First-principles data

compound  case  theory  remark  result
amorphous InGaZnO4 of low density (5.53 g/cm³)  In atom (bonded to 5 O and 1 H; to 6 O without the defect; 2.00 Å from the defect) at interstitial H (charge -1; as H on metal; nearest metals In at 2.0 Å, In at 2.0 Å, Zn at 2.4 Å, Zn at 2.9 Å and In at 3.1 Å)  LAK on r2SCAN geometries  such values missed their lab check, which had only other elements; a learned potential made the glass; usually not the lowest form at this charge  ¹¹⁵In quadrupolar coupling constant C_Q -198 MHz
In$_2$O$_3$ in the amorphous state  In atom (bonded to 5 O at 2.06 to 2.22 Å), no defects, quench #2  r2SCAN with semicore states  such values missed their lab check, which had only other elements; a learned potential made the glass  ¹¹⁵In quadrupolar coupling constant C_Q 252 MHz
amorphous In-Ga-Zn oxide (In:Ga:Zn = 2:1:1)  In atom (bonded to 5 O and 1 H; to 6 O without the defect; 2.14 Å from the defect) at an O vacancy holding one H (charge -1; as H on metal; the missing O was bonded to 1 In, 1 Ga and 1 Zn; nearest metals Zn at 1.9 Å, In at 2.2 Å, Ga at 2.4 Å, Ga at 3.0 Å and Ga at 3.4 Å)  r2SCAN meta-GGA  such values missed their lab check, which had only other elements; a learned potential made the glass; metals trap two of the electrons, and in HSE06 such forms are almost never as stable as charge +1; includes a lasting rearrangement of the glass  ¹¹⁵In quadrupolar coupling constant C_Q -249 MHz; electric-field-gradient (EFG) asymmetry η 0.60
amorphous In-Ga-Zn-O (In:Ga:Zn = 2:1:2)  In atom (bonded to 5 O; 3.82 Å from the defect) at an O vacancy (charge 0; the missing O was bonded to 3 In and 1 Ga; nearest metals Ga at 1.8 Å, In at 2.0 Å, In at 2.4 Å, In at 2.5 Å and Ga at 3.5 Å)  r2SCAN meta-GGA  such values missed their lab check, which had only other elements; a learned potential made the glass  ¹¹⁵In quadrupolar coupling constant C_Q 195 MHz; electric-field-gradient (EFG) asymmetry η 0.89
amorphous In-Ga-Zn-O (In:Ga:Zn = 1:2:1)  In atom (bonded to 5 O; 3.77 Å from the defect) at interstitial H (charge +1; as a hydroxyl; nearest metals Ga at 2.4 Å, Zn at 2.7 Å, In at 2.7 Å, Ga at 2.8 Å and In at 3.0 Å)  r2SCAN meta-GGA  such values missed their lab check, which had only other elements; a learned potential made the glass; the sign means little, as η is near 1  ¹¹⁵In quadrupolar coupling constant C_Q -182 MHz; electric-field-gradient (EFG) asymmetry η 0.97
amorphous In-Ga mixed oxide with a molar In-to-Ga ratio of 3:1  In atom (bonded to 5 O at 2.08 to 2.24 Å), no defects, quench #1  r2SCAN meta-GGA  such values missed their lab check, which had only other elements; a learned potential made the glass  ¹¹⁵In quadrupolar coupling constant C_Q -231 MHz; electric-field-gradient (EFG) asymmetry η 0.55
amorphous In-Ga-Zn-O (In:Ga:Zn = 4:2:3)  In atom (bonded to 5 O; 2.33 Å from the defect) at interstitial H (charge -1; as a hydroxyl; nearest metals In at 2.3 Å, In at 2.5 Å, Zn at 2.5 Å, In at 2.6 Å and In at 2.8 Å)  r2SCAN meta-GGA  such values missed their lab check, which had only other elements; a learned potential made the glass; metals trap two of the electrons, and in HSE06 such forms are almost never as stable as charge +1; the sign means little, as η is near 1  ¹¹⁵In quadrupolar coupling constant C_Q 240 MHz; electric-field-gradient (EFG) asymmetry η 0.96
amorphous In-Ga-Zn oxide (In:Ga:Zn = 3:1:2)  In atom (bonded to 6 O at 2.11 to 2.26 Å), defect-free, quenched sample 7  r2SCAN with semicore states  such values missed their lab check, which had only other elements; a learned potential made the glass  ¹¹⁵In quadrupolar coupling constant C_Q 178 MHz
amorphous In-Ga-Zn-O (In:Ga:Zn = 2:2:1)  In atom (bonded to 6 O at 2.07 to 2.39 Å), no defects, quench #1  HSE06 on r2SCAN geometries  such values missed their lab check, which had only other elements; a learned potential made the glass; the sign means little, as η is near 1  ¹¹⁵In quadrupolar coupling constant C_Q -293 MHz
amorphous In-Ga-Zn-O (In:Ga:Zn = 5:1:3)  In atom (bonded to 5 O at 2.03 to 2.28 Å), no defects, quench #3  r2SCAN meta-GGA  such values missed their lab check, which had only other elements; a learned potential made the glass  ¹¹⁵In quadrupolar coupling constant C_Q 178 MHz; electric-field-gradient (EFG) asymmetry η 0.78
amorphous In-Ga-Zn-O (In:Ga:Zn = 5:1:6)  In atom (bonded to 6 O; to 5 O without the defect; 3.35 Å from the defect) at an O vacancy (charge +2; the missing O was bonded to 2 In and 1 Zn; nearest metals Zn at 2.1 Å, In at 2.4 Å, In at 2.4 Å, Zn at 3.0 Å and In at 3.3 Å)  HSE06 on r2SCAN geometries  such values missed their lab check, which had only other elements; a learned potential made the glass; includes a lasting rearrangement of the glass  ¹¹⁵In quadrupolar coupling constant C_Q 66 MHz
amorphous In-Ga-Zn oxide (In:Ga:Zn = 1:3:2)  In atom (bonded to 6 O at 2.05 to 2.39 Å), defect-free, quenched sample 2  HSE06 on r2SCAN geometries  such values missed their lab check, which had only other elements; a learned potential made the glass  ¹¹⁵In quadrupolar coupling constant C_Q -315 MHz
amorphous In-Zn mixed oxide with a molar In-to-Zn ratio of 5:1  In atom (bonded to 6 O; 3.96 Å from the defect) at interstitial H (charge -1; as H on metal; nearest metals In at 1.9 Å, In at 2.0 Å, In at 2.7 Å, In at 2.9 Å and In at 3.4 Å)  r2SCAN meta-GGA  such values missed their lab check, which had only other elements; a learned potential made the glass; usually not the lowest form at this charge; includes a lasting rearrangement of the glass  ¹¹⁵In quadrupolar coupling constant C_Q 241 MHz; electric-field-gradient (EFG) asymmetry η 0.53
amorphous In-Ga mixed oxide with a molar In-to-Ga ratio of 2:1  In atom (bonded to 5 O; 3.85 Å from the defect) at interstitial H (charge +1; as a hydroxyl; nearest metals In at 2.4 Å, In at 2.6 Å, In at 2.7 Å, In at 2.7 Å and Ga at 2.9 Å)  HSE06 on r2SCAN geometries  such values missed their lab check, which had only other elements; a learned potential made the glass  ¹¹⁵In quadrupolar coupling constant C_Q -290 MHz
amorphous In-Ga-Zn oxide (In:Ga:Zn = 10:1:1)  In atom (bonded to 6 O; 2.60 Å from the defect) at interstitial H (charge -1; as a hydroxyl; nearest metals In at 2.6 Å, In at 2.6 Å, In at 2.6 Å, In at 2.7 Å and In at 3.4 Å)  HSE06 on r2SCAN geometries  such values missed their lab check, which had only other elements; a learned potential made the glass; it may ionize in a larger cell; metals trap two of the electrons, and in HSE06 such forms are almost never as stable as charge +1  ¹¹⁵In quadrupolar coupling constant C_Q 120 MHz
amorphous In-Ga-Zn-O (In:Ga:Zn = 1:1:4)  In atom (bonded to 5 O at 2.06 to 2.15 Å), no defects, quench #4  r2SCAN with semicore states  such values missed their lab check, which had only other elements; a learned potential made the glass  ¹¹⁵In quadrupolar coupling constant C_Q 220 MHz
amorphous In-Ga-Zn-O (In:Ga:Zn = 4:1:1)  In atom (bonded to 5 O; 3.54 Å from the defect) at interstitial H (charge -1; as a hydroxyl; nearest metals Ga at 2.5 Å, Zn at 2.7 Å, In at 2.7 Å, Zn at 3.1 Å and In at 3.2 Å)  r2SCAN meta-GGA  such values missed their lab check, which had only other elements; a learned potential made the glass; it may ionize in a larger cell; metals trap two of the electrons, and in HSE06 such forms are almost never as stable as charge +1  ¹¹⁵In quadrupolar coupling constant C_Q -238 MHz; electric-field-gradient (EFG) asymmetry η 0.84
amorphous In-Zn mixed oxide with a molar In-to-Zn ratio of 1:1  In atom (neighbours O at 2.04, 2.06 and 2.10 Å; H at 1.75 Å; nearest metal Zn at 2.97 Å; 1.75 Å from the defect) at interstitial H (charge -1; as H on metal; nearest metals In at 1.7 Å, In at 1.9 Å, In at 2.7 Å, In at 2.8 Å and In at 3.4 Å)  LAK on r2SCAN geometries  such values missed their lab check, which had only other elements; a learned potential made the glass; usually not the lowest form at this charge  ¹¹⁵In quadrupolar coupling constant C_Q 147 MHz; electric-field-gradient (EFG) asymmetry η 0.33
amorphous In-Zn oxide (In:Zn = 2:1)  In atom (bonded to 6 O; 3.68 Å from the defect) at an O vacancy holding one H (charge +1; as H on metal; the missing O was bonded to 3 In and 1 Zn; nearest metals Zn at 2.2 Å, In at 2.2 Å, In at 2.3 Å, In at 2.3 Å and Zn at 3.4 Å)  LAK on r2SCAN geometries  such values missed their lab check, which had only other elements; a learned potential made the glass  ¹¹⁵In quadrupolar coupling constant C_Q 215 MHz
amorphous In-Ga-Zn-O (In:Ga:Zn = 2:3:1)  In atom (bonded to 5 O; to 6 O without the defect; 2.80 Å from the defect) at an O vacancy holding one H (charge -1; as H on metal; the missing O was bonded to 1 In, 2 Ga and 1 Zn; nearest metals Zn at 1.5 Å, Ga at 1.8 Å, Ga at 2.1 Å, Zn at 2.6 Å and In at 3.6 Å)  r2SCAN meta-GGA  such values missed their lab check, which had only other elements; a learned potential made the glass; metals trap two of the electrons, and in HSE06 such forms are almost never as stable as charge +1  ¹¹⁵In quadrupolar coupling constant C_Q 166 MHz; electric-field-gradient (EFG) asymmetry η 0.22
amorphous In-Ga mixed oxide with a molar In-to-Ga ratio of 1:1  In atom (bonded to 5 O at 2.06 to 2.43 Å), no defects, quench #4  HSE06 on r2SCAN geometries  such values missed their lab check, which had only other elements; a learned potential made the glass  ¹¹⁵In quadrupolar coupling constant C_Q -175 MHz